Simulation summary

BaSc2Sn3 in #12 by r²SCAN => volume 30.2 Å³/atom